First-principles data

[r2SCAN] monoclinic Ag4NiPdY6 (space group C2/m): formation enthalpy = -0.42 eV/atom
[SevenNet-0+D3(BJ) (machine-learned potential)] trigonal PtS4Sn (space group P-3m1): formation enthalpy = -0.49 eV/atom
[r²SCAN+rVV10] cubic Mn4RuTa (space group F-43m): formation enthalpy = 0.10 eV/atom
[SevenNet-l3i5+D3(BJ) (machine-learned potential)] ZnBiBr (space group Cmcm) (remark: doubtful: it relaxed to a cell whose proportions differ from the given one's by over 8%): formation enthalpy = -0.33 eV/atom